When Os on Ta's site in Ta2C (P-3m1) (rich limits set by the pure elements or spontaneous vacancies, ignoring other compounds) is calculated with optB86b-vdW on r2SCAN geometries (remark: not checked against measurements), the dissolution energy of Os from bulk Os (Ta-rich) is 1.74 eV and the dissolution energy of Os from bulk Os (C-rich) is 0.75 eV.
We ran r2SCAN+rVV10 on a bilayer of H-WSTe (Te-W-S from the bottom) on H-WSTe (S-W-Te from the bottom) midway between AbA BaB and AbA CbC stacking (sites lettered from the bottom, anions in capitals) (remark: not checked against measurements) and found that its total energy referenced to the AbA BaB-stacked structure is 34.69 meV per unit cell and its interlayer spacing d (between the facing atomic planes) is 3.848 Å.
When acid hydrolysis of the Si–N bond in the silicon nitride cluster model SiF3-NHSiH3 by H3O⁺ in aqueous solution (explicit solvation by 2 further H2O, 1 mol dm⁻³ etchant, by an associative mechanism) is calculated with LC-ωPBE-D3(BJ)/SMD//B3LYP-D4 (remark: this method missed its lab check), the free energy of adduct intermediate IM3 with respect to the isolated reactants at 25 °C is -4.8 kJ/mol, the free-energy change at 25 °C on going from the separated reactants to the fourth transition state (in which Si–O breaks and H is transferred) is 33.7 kJ/mol, the free energy of the adduct INT4 relative to the isolated reactants at 25 °C is 2.3 kJ/mol, the Gibbs energy of the fifth transition state relative to the separated reactants (Si-N breaks and 2 H transfers, 25 °C) is 31.7 kJ/mol and the G(product complex) − G(separated reactants) at 25 °C is -38.2 kJ/mol.
When the reaction I* + H* → HI(g) (recombinative desorption) at two neighbouring top atoms (Ge-I and Ge-H) on otherwise hydrogen-terminated Si(111) surface (1.15 nm² surface cell) is calculated with rev-vdW-DF2//r2SCAN+rVV10 (remark: r2SCAN+rVV10 missed its lab check on barriers; no saddle was found), the E_act is 2.71 eV.
We ran HSE06 hybrid DFT on C on O's site next to interstitial Cu in monoclinic HfO2 (P21/c) (charge 0, spin 1/2, on the O site with 4 Hf at a mean 2.20 Å, about C1 symmetry, nucleus: Cu with 1 C at 1.87 Å, 2 O at 1.91 to 1.98 Å and 3 Hf at 2.59 to 2.72 Å, part of the defect, 1.87 Å from the atom with the most spin) (remark: not checked against measurements; the sign means little, as η is near 1) and found that its ⁶³Cu quadrupole coupling constant CQ is 49.1 MHz and its η is 0.93.
When aqueous-phase rupture of the Ga–O linkage in Ga(OH)2(H2O)-OGa(OH)2(H2O), a cluster mimicking Ga2O3, by HF2⁻ in the presence of NH4⁺ (extra explicit H2O: 3, etchant: 1 mol/L, preassociated, pathway: metal binds incoming ligand first) is calculated with ωB97M-V/C-PCM//B3LYP-D4 (remark: this method missed its lab check; includes the metal's uptake of water; the metal may hold too few waters; forms with a further bridge, which can be much lower, were left out), the Gibbs free energy change at 25 °C from the separated reactants to transition state 1 (Ga-F bond-forming step) is -15.2 kJ/mol, the G(first intermediate) − G(separated reactants) at 25 °C (intermediate with the bond intact and a new non-water group on the metal) is -46.6 kJ/mol and the ΔG_TS2 (Ga-F bond forming + H transfer, T = 25 °C, relative to the free reactants) is -33.6 kJ/mol.
When interstitial Pd in Al2SbAs (P-4m2) (an ordered alloy, with the pure elements as reservoirs) is calculated with r2SCAN+rVV10 with HSE06 band edges (remark: a lower state may be missing; not checked against measurements), the defect formation energy E^f for a mid-gap Fermi level is 0.52 eV and the stable charge state q at midgap EF is 0.00 e.
We ran PBEsol ΔSCF on r2SCAN+rVV10 geometries on a C atom (bonded to H, 2 C and Ir; one of 5 alike) of intact adsorbed (1,3-cyclohexadiene)(methylcyclopentadienyl)iridium on bare Ir(111) surface (0.98 nm⁻² coverage) (remark: not checked against measurements; partly dissociated, with a bond stretched by over 18%) and found that its core-level C 1s binding-energy shift (relative to C bonded to H, 2 C and Ir in gaseous Ir(MeCp)(chd), a mean over 5 such atoms, after adding the adsorbate-free surface's work function) is -0.21 eV.
We ran ωB97M-V//ωB97X-D3(BJ) on the gas-phase dissociation BMe2(Me-amd)⁻ → BMe(Me-amd)⁻ + CH3 (Me-amd: N,N'-dimethylacetamidinato) (remark: not checked against measurements; the ion is at best metastable; a dipole-bound anion wouldn't show in this basis) and found that its energy of dissociation at 0 K is 2.60 eV.
We ran HSE06 hybrid DFT on interstitial O near the interface of amorphous HfO2 on amorphous In2O3 (2.3 Å into the amorphous In2O3 from interface 2, bonded to 1 In + 1 O at charge +2, bonded to 3 In at charge -2) (remark: one site in one model) and found that its net spin magnetic moment in charge state +2 is 2 μB, its minimum bond length at the O atom (O–O bond), charge state +2 is 1.299 Å, its IAO-based partial atomic charge on O at total charge +2 is -0.21 e and its highest Hirshfeld atomic spin density, on O, q = +2 is 0.79 μB.
We ran transition-state theory with Eckart tunneling on ωB97M-V//ωB97X-D3(BJ) (ωB97X-V for some structures) on the gas-phase ligand-exchange reaction WO(CH3)F3 + Al(CH3)3 → WO(CH3)2F2 + Al(CH3)2F (remark: not checked against measurements; overstated, as the saddle lies below the reactants) and found that its log10(k∞/cm³ molecule⁻¹ s⁻¹) at 100 °C is -9.7, its log10(k∞/cm³ molecule⁻¹ s⁻¹) at 200 °C is -10.5, its log10(k∞/cm³ molecule⁻¹ s⁻¹) at 300 °C is -11.3 and its log10(k∞/cm³ molecule⁻¹ s⁻¹) at 400 °C is -11.8.
We ran DD-PBE0 on HSE06 geometries on a substitutional N impurity at the O site neighboring an In vacancy defect in bixbyite In2O3 (Ia-3, #206) (charge +1, spin 1/2, on the In site with 6 O at a mean 2.19 Å, about C1 symmetry, nucleus: In with 5 O at 2.08 to 2.22 Å, 3.43 Å from the atom with the most spin) (remark: this charge is never the stable one; the isotropic part lacks core polarization) and found that its isotropic part of the ¹¹⁵In hyperfine interaction is 13.4 MHz and its ¹¹⁵In dipolar hyperfine coupling T (A∥ = A_iso + 2T) is 1.23 MHz.
We ran HSE06-D3(BJ)//r2SCAN+rVV10 on the etch step (*Si)2(*SiH)Si• + CH3Cl(g) → (*Si)2(*SiH)SiCl + CH3(g) (the dangling bond taking Cl from CH3Cl) on (2×1) Si(100) with one hydrogen atom chemisorbed on each atom of the surface dimers (1.18 nm² surface cell) (remark: its k-points omit Γ, so the gap may be too wide) and found that its calculated thin-slab energy gap before the reaction step, taking surface states into account is 1.47 eV, its pre-reaction highest occupied energy level of the slab with respect to vacuum is -5.29 eV, its E_LUMO (slab, before reaction, vs. vacuum) is -3.82 eV, its calculated gap between the highest occupied and lowest unoccupied levels of the thin slab at the TS, including surface states is 1.31 eV, its calculated HOMO–LUMO gap of the thin slab after the step (including surface states, any gaseous product removed) is 2.10 eV and its E_HOMO − E_vac of the slab (after the step, any gaseous product desorbed) is -5.71 eV.
We ran r2SCAN meta-GGA on GaSb:Y (F-43m, N_Y = 5.5×10²⁰ cm⁻³, 3.12% of Ga sites) (dopants neutral and periodically arranged, cell fixed at undoped r2SCAN+rVV10, Wyckoff site symmetry 3m, no SOC) (remark: not checked against measurements; another form is close in energy, and other methods may prefer it) and found that its number of mobile carriers per dopant in the bands of the host is 0.00.
When O migration by the interstitial mechanism in ZrSi2 (Cmcm) (in the fastest direction, along [100], under 1 bar each of H2O and H2, as if the solution stayed dilute and no compound formed) is calculated with RPBE + harmonic transition-state theory on rescaled r2SCAN geometries and vibrations (remark: not checked against measurements; an unconverged hop may be higher), the log10 permeability in atoms/(m·s) at 100 °C is -6.7, the log10 permeability in atoms/(m·s) at 400 °C is 5.3 and the log10 permeability in atoms/(m·s) at 800 °C is 11.1.
We ran r2SCAN meta-GGA on an O atom (bonded to 2 In and 2 Ga; 2.70 Å from the defect) at an O vacancy holding one H (charge -1; as H on metal; the missing O was bonded to 1 In and 2 Ga; nearest metals In at 1.5 Å, Ga at 2.1 Å, Ga at 2.1 Å, In at 3.2 Å and Ga at 3.4 Å) in amorphous indium gallium oxide with an atomic In:Ga ratio of 2:1 (remark: such values missed their lab check; a learned potential made the glass; the structure isn't a minimum in HSE06; it may ionize in a larger cell; metals trap two of the electrons, and in HSE06 such forms are almost never as stable as charge +1) and found that its C_Q (e²qQ/h) of ¹⁷O is 1.60 MHz and its quadrupole asymmetry parameter η is 0.79.